1. Na<sub>2</sub>CeTiS<sub>4</sub> [P2/m, no. 10]: r²SCAN average net Bader charge per Na atom 0.86 e, average net Bader charge per Ce atom 1.86 e, average net Bader charge per Ti atom 1.72 e, average net Bader charge per S atom -1.33 e
2. Ca2NiZn4Ga3 [P-4m2]: r²SCAN average net Bader charge per Ca atom 1.40 e, average net Bader charge per Ni atom -0.43 e, average net Bader charge per Zn atom -0.26 e, average net Bader charge per Ga atom -0.45 e
3. CoAuSe<sub>2</sub> [R-3m, no. 166]: r²SCAN average net Bader charge per Co atom 0.61 e, average net Bader charge per Au atom 0.04 e, average net Bader charge per Se atom -0.33 e
4. WFe<sub>2</sub>B [Cmcm, no. 63]: r²SCAN average net Bader charge per W atom 0.67 e, average net Bader charge per Fe atom 0.12 e, average net Bader charge per B atom -0.90 e